r²SCAN ΔSCF on r²SCAN+rVV10 geometries run on bare Mo(110) surface, surface Mo atom (bonded to 10 Mo, and to 2 C and O of the adsorbate; 0.3 Å above the adsorbate-free surface's top heavy atom) beside the adsorbed product of the step W(CO)5* → W(CO)4* + CO* (earlier: W(CO)6 dissociates at its bond to CO), adsorption density 0.89 nm⁻² (remark: its lab check passed, but had no case like this; the product may have lower forms) finished: core-level Mo 3d5/2 binding energy (from the Fermi level, calibrated to one measured line) = 228.18 eV, core-level Mo 3d5/2 binding-energy shift (relative to the substrate's own line) = 0.28 eV, initial-state part of the Mo 3d5/2 shift (relative to the substrate's own line) = 0.30 eV, final-state (screening) part of the Mo 3d5/2 shift (relative to the substrate's own line) = -0.02 eV